HISS predicts that an ordinary near-interface As–As bond in Al2O3/GaAs(001) (As-terminated substrate) (1.0 Å into the GaAs from interface 1, the upper As-terminated (001) face of GaAs against Al2O3, total charge 0, reaction: As-As + H2 → As-H + H-As) (remark: one path at one site in one model; not checked against measurements) has an IS energy referenced to the separated reactants, neutral site and gas-phase H2 of 0.08 eV, an energy of the transition state with respect to the neutral site plus free H2 of 1.67 eV and an energy of the final state with respect to the neutral site plus free H2 of 0.53 eV.

ωB97M-V//ωB97X-D3(BJ) gives the gas-phase dissociation SnCl(NH2)3⁺ → Sn(NH2)3 + Cl⁺ (remark: not checked against measurements) a ΔE_diss(0 K) of 8.07 eV.

LAK on r²SCAN geometries predicts that a Zn atom (bonded to 4 O; 2.01 Å from the defect) at an O vacancy (charge +2; the missing O was bonded to 2 Ga and 1 Zn; nearest metals Ga at 1.8 Å, Zn at 2.0 Å, Ga at 2.1 Å, Ga at 3.3 Å and Ga at 3.7 Å) in low-density amorphous structure of InGaZnO4 at 5.53 grams per cubic centimetre (remark: such values missed their lab check; a learned potential made the glass; the sign means little, as η is near 1) has a ⁶⁷Zn NQCC (C_Q) of 20.5 MHz.

HSE06 gives Sn on Sb's site in zinc-blende GaSb (space group F-43m) (remark: not checked against measurements) an upper limit of the stable charge-state range of 0.00 e and a lowest thermodynamically stable charge state of -1 e.

r²SCAN+rVV10 gives a surface Al atom (bonded to 3 O, and to C of the adsorbate; 0.2 Å below the adsorbate-free surface's top heavy atom) beside reacted AlMe3 (split into C2H6Al (on Al and O) and CH3 (on Al)) on bare amorphous Al2O3 (coverage 0.90 per nm²) (remark: one small patch, and a learned potential made the glass; other products may be lower) a length of the shortest aluminum–oxygen bond of 1.68 Å, a maximum bond distance r_max(Al–O) of 1.78 Å and a d(Al–C_ads) of 2.19 Å.

rev-vdW-DF2 predicts that the reaction chain-C6* → 2 CCC* on Ni-terminated δ-Ni2Si(100) (axes b < a < c) (chain-C6: a chain of bare carbon atoms) (remark: the surface itself rearranges; a much lower path may exist) has a C–C separation in the transition state of the bond undergoing scission of 1.79 Å, an abs(ν_imag) at the TS, rigid slab of 404 cm-1, a net Bader charge on the adsorbate in the activated complex of -2.65 e and a zero-point energy contribution to the forward activation barrier of -0.04 eV.

ωB97M-V/SMD//B3LYP-D4 with 12 explicit outer waters gives the aqueous equilibrium [Pt(H2O)4]²⁺ + C6H5N3 ⇌ [Pt(C6H5N3)(H2O)3]²⁺ + H2O (ligand, in any protonation state: benzotriazole) (remark: this method missed its lab check; the method's mean absolute error on like measurements is 1.8 log units) a binding constant expressed as log10 K at 25 °C of 10.9 and a standard reaction Gibbs energy at 25 °C of -62.1 kJ/mol.

LAK + defect scattering theory gives antisite Zr on the Si sublattice (Zr_{Si}) in orthorhombic zirconium disilicide (ZrSi2) (space group Cmcm, No. 63) (4c Si position, closest atom Si at 2.60 Å) (remark: not checked against measurements) a direction-averaged residual resistivity per atomic percent in the dilute limit of 95.4 μΩ cm per at.%.

r2SCAN gives SiGe (F-43m) with Bi on 6.25% of the Si sites (1.5×10²¹ cm⁻³) (ordered alloy, periodic array of neutral dopants, at the undoped r2SCAN lattice, no spin-orbit coupling) (remark: not checked against measurements) an EF relative to the CB edge (undoped host, rigid bands, equal number of added electrons) of 0.359 eV and a rigid-band density of states at the Fermi level of the undoped host at the same electron concentration of 6.9e+21 per eV per cm³.

r²SCAN+rVV10 gives the etch step (*Si)2(*SiCl)SiCl + HCl(g) → (*Si)(*SiCl)SiCl2 + *SiH (HCl breaking the Si-Si back bond) on mono-Cl-terminated Si(100)-(2×1) (one Cl bonded to each dimer atom) (surface unit cell of 1.18 nm²) an interatomic Si-Cl distance in the activated complex (bond made by the reaction) of 2.91 Å, an interatomic Si-H distance in the activated complex (bond made by the reaction) of 1.70 Å, a r(Cl-H) at the TS, bond broken of 1.81 Å, a Si···Si separation in the transition state, a bond that is broken of 2.71 Å and a minimum possible magnitude of the TS imaginary frequency of 486 cm-1.

rev-vdW-DF2//r²SCAN+rVV10 gives BCl3 adsorbed on germanium (100)-(2×1) terminated with one Cl per dimer atom (undissociated, 0.78 molecules/nm²) (remark: not checked against measurements) an adsorption energy E_ads (negative = exothermic) of -0.22 eV.

PBE0-D3(BJ)//ωB97X-D3(BJ) predicts that the gas-phase dissociative ionization e⁻ + SiF(OMe)3 → SiF(OMe)2⁺ + OCH3 + 2 e⁻ (remark: not checked against measurements) has a thermochemical threshold at 0 K of 12.01 eV.

CCSD(T)//ωB97X-D3(BJ) predicts that gaseous TeO3 (name: tellurium trioxide) has an adiabatic electron affinity of 3.68 eV.

PBE0-D4//rev-vdW-DF2 predicts that solid Ni(C6H9O2)2 (C6H9O2 has SMILES CC(=O)C(C)=C(C)[O-]) (molecular crystal, space group P-1, 1 formula unit per primitive cell) (remark: the same calculation in rev-vdW-DF2 missed its lab check on differences between like compounds; a free molecule has an imaginary mode) has an electronic sublimation energy (no vibrational corrections) of 128.9 kJ/mol, a heat of sublimation at 298 K of 123.6 kJ/mol and a D4 term of the sublimation energy excluding zero-point and thermal effects of 132.0 kJ/mol.

harmonic transition-state theory on rev-vdW-DF2 gives the reaction MoCp2Cl2* + H* → MoCp2Cl* + HCl* on Mo(110) (remark: this method missed its lab check on barriers; the barrier may be far too high, as the path may not begin at the reactant's lowest pose; probably too high; only an estimate, as no saddle converged) a log10 k_fwd (s⁻¹ per site, unit coverages) at 200 °C of -19.8, a log10 k_fwd (s⁻¹ per site, unit coverages) at 300 °C of -13.7, a log10 k_fwd (s⁻¹ per site, unit coverages) at 400 °C of -9.4 and a log10 of the reverse rate coefficient in s⁻¹ per surface site at 300 °C, for unit coverages of the reacting species of -22.0.

LDA on r²SCAN+rVV10 geometries predicts that a free-standing (111) film of 5 cation layers cut from cubic (Fm-3m) HfO2 (in-plane lattice relaxed, with areas as cut, bare, held to its symmetry) (remark: not checked against measurements) has a bulk energy difference ΔE, parent phase minus monoclinic (P21/c) phase of 166.0 meV per cation.

optB86b-vdW on r²SCAN geometries gives Ni at the Mo position (Ni_{Mo}) in tetragonal dimolybdenum nitride (Mo2N) (space group I41/amd, No. 141) (chemical potentials bounded by the elemental phases or spontaneous vacancy formation, competing compounds not considered) (remark: not checked against measurements; the host's order may not be its lowest; the perfect host can distort, which makes this less sure; may not be converged with the cell's size) a dissolution energy of Ni from bulk Ni (Mo-rich) of 0.03 eV and a dissolution energy of Ni from bulk Ni (N-rich) of -0.22 eV.

DD-PBE0 on r²SCAN geometries predicts that an Cs atom inserted into amorphous Al2O3 (in charge state +1, mean value across supercells) (remark: not checked against measurements; a learned potential made the glass; a lower path may be missing) has a migration barrier over 10 Å from the lowest-energy site of 5.70 eV.

optB88-vdW//rev-vdW-DF2 gives the dissociation of adsorbed Cp into adsorbed cyclo[CCHCHCHCH] and an adsorbed H atom on Rh(111) (remark: the same calculation in rev-vdW-DF2 missed its lab check) a transition-state energy relative to the adsorbed reactant of 1.19 eV.

scalar-relativistic r²SCAN gives an isolated system of one neutral bromine atom and one neutral thallium atom (lowest-lying state found, central collision (b = 0), energy in the centre-of-mass frame) (remark: not checked against measurements) a minimum interatomic separation R_min in a collision at 300 eV of 0.957 Å, a minimum interatomic separation R_min in a collision at 1000 eV of 0.710 Å and a minimum interatomic separation R_min in a collision at 3000 eV of 0.518 Å.

PBEsol gives 1T-Nb2CS2 (after r2SCAN structural relaxation) (remark: without dispersion, so weakly bound layers or chains may lie too far apart) a ballistic-limit conductance per cross-sectional area, current crossing the (0001) plane of 0.0859 ×10¹⁵ S/m², a ballistic-limit conductance per cross-sectional area, current crossing the (10-10) plane of 0.450 ×10¹⁵ S/m², a ballistic-limit conductance per cross-sectional area, current crossing the (11-20) plane of 0.461 ×10¹⁵ S/m² and a ballistic-limit conductance per cross-sectional area, current crossing the (10-11) plane of 0.431 ×10¹⁵ S/m².

r2SCAN predicts that a H interstitial defect neighboring a H interstitial defect (H_{i}–H_{i}) in 4H-carborundum (minimum-energy configuration at every charge state) (remark: the pair may not be bound; not checked against measurements) has an ε(0/2−) − Ev of 2.33 eV, a dε(0/-2)/dP, referenced to the VBM of 3 meV/GPa and a pressure coefficient of the depth of the (0/-2) charge transition level below the conduction band edge of -1 meV/GPa.

transition-state theory on optB88-vdW//r²SCAN+rVV10 (no better than guessing on published processes) predicts that the initial uptake of (ethylcyclopentadienyl)(pyrrolyl)ruthenium after the inhibitor aniline (100 Pa; a layer with a one-molecule gap in each cell wherever it stays) on clean Ru(0001) vs. amorphous SiO2 with 4.1 OH/nm² (under 10 Pa of precursor) (remark: r2SCAN+rVV10 missed its lab check on sticking probabilities; first steps on ideal surfaces, not a film's selectivity; one patch of a glass that a learned potential made; the limits are for a further step that takes 1 s or no time; the slab has a lower form; this approach missed its lab check on selectivity; uptake on Ru(0001) may be too high; uptake on SiO2 is rough) has a lower limit of log10 of the uptake-rate ratio Ru(0001)/SiO2 at 250 °C of 0.0 and an upper bound on log10 of the uptake-rate ratio, Ru(0001) to SiO2, at 250 °C of 2.4.

HSE06+rVV10 on r²SCAN+rVV10 geometries predicts that single Y atom on freestanding 1H-MoSe2 monolayer with one Se vacancy in the top Se layer (remark: the same calculation in r2SCAN+rVV10 missed its lab check) has an E_bind at the most favourable binding site, free-atom reference, positive when bound of 6.17 eV, a relative energy of the permeation transition state (reference: isolated atom) of -1.54 eV, a most favorable site energy, adatom on the perfect sheet as reference of -4.10 eV and an energy change from an adatom on the pristine sheet to the transition state for crossing the sheet of 0.54 eV.

scalar-relativistic r²SCAN gives an isolated system of one neutral neon atom and one neutral cesium atom (lowest electronic state identified) a HOMO level at 2 Å separation of -2.21 eV, a HOMO level at 2.2 Å separation of -2.21 eV, a HOMO level at 2.4 Å separation of -2.21 eV, a HOMO level at 2.6 Å separation of -2.22 eV, a HOMO level at 2.8 Å separation of -2.23 eV and a HOMO level at 3 Å separation of -2.24 eV.

r2SCAN predicts that an O atom (bonded to 1 In and 2 Ga; 3.11 Å from the defect) at interstitial H (charge -1; as a hydroxyl; nearest metals Ga at 2.4 Å, Zn at 2.6 Å, In at 2.7 Å, Ga at 2.8 Å and In at 2.9 Å) in amorphous In-Ga-Zn oxide (In:Ga:Zn = 3:2:1) (remark: such values missed their lab check; a learned potential made the glass; it may ionize in a larger cell; metals trap two of the electrons, and in HSE06 such forms are almost never as stable as charge +1) has a NQCC C_Q for ¹⁷O of 3.64 MHz and an asymmetry parameter η of the electric field gradient tensor of 0.55.

ωB97M-V//ωB97X-D3(BJ) predicts that the gas-phase dissociative electron attachment e⁻ + SeEtCl → SeCl + C2H5⁻ (remark: not checked against measurements) has a thermochemical threshold at 0 K of 2.81 eV.

r²SCAN+rVV10 gives single Bi atom on freestanding 1T-PtS2 monolayer with two S vacancies at nearest sites on opposite faces (remark: not checked against measurements; the empty opening is metastable; leaving the opening costs more) a penetration barrier through the sheet from the landing site of 2.17 eV.

ωB97M-V/SMD//B3LYP-D4 predicts that the aqueous reaction H2O2 + H14Si9 (SMILES [SiH2]1[SiH]2[SiH2][SiH]3[SiH2][SiH]1[SiH2][SiH]3[SiH2]2) → H2O + H14OSi9 (SMILES O1[SiH2][SiH]2[SiH2][SiH]3[SiH2][SiH]1[SiH]([SiH2]2)[SiH2]3) (pure water as a continuum only, non-dissociated solutes at 1 mol/L) (remark: checked against only a few measurements) has a reaction Gibbs energy ΔrG at 25 °C of -472.0 kJ/mol and an electronic reaction energy of -488.5 kJ/mol.

optB88-vdW//PBE0-D3(BJ) predicts that the gas-phase reaction Al(N(CH3)2)2(dmap) → Al(CH3NCH2CH(CH3)O)(N(CH3)2)2 + CH3 (dmap: 1-dimethylamino-2-propoxide) (remark: not checked against measurements) has a reaction enthalpy at 298 K of 260.3 kJ/mol.

r2SCAN gives a missing Ga atom neighboring a H interstitial defect (v_{Ga}–H_{i}) in β-gallium sesquioxide (charge -1, at a 4-fold site of Ga, Cs symmetry, local vibrational mode: the 2nd highest of 2, a bend or wag of H across its bond to O) a Δω_harm (¹⁶O → ¹⁸O at an O site 0.97 Å from the defect H) of -6.0 cm-1.

ωB97X-D3(BJ) gives gaseous GeF(OH)⁺ (doublet, cation of: fluoro(hydroxo)germanium) a zero-point energy of 0.417 eV.